Simulation summary

## Ag1 La1 Se3 Sr1(100) slab (space group P2₁/m, no. 11), 7.6 Å thick
WC results
electron affinity (EA): 3.3 eV